{"compound": "hydroxylated monoclinic HfO2(-111), with 2.3 terminal OH and 2.3 bridging OH per nm²", "system": "surface Hf atom (bonded to 6 O, and to O of the adsorbate; 1.6 Å below the adsorbate-free surface's top heavy atom; one of 2 alike) beside the adsorbed product of the step O-Hf(OMe)3* + H2O → O-Hf(OH)(OMe)2* + MeOH (earlier: Hf(OMe)4 monomer binds at O-H and loses OMe as MeOH), coverage 0.76 per nm²", "method": "PBEsol ΔSCF on r2SCAN+rVV10 geometries", "remark": "its lab check passed, but had no case like this; its calibration, in a metal, may not carry over; the product may have lower forms; less sure for a transition metal in a compound", "Hf 4f7/2 XPS peak position on a binding-energy scale zeroed at the adsorbate-free surface's vacuum level and calibrated with one measured line [eV]": 21.13}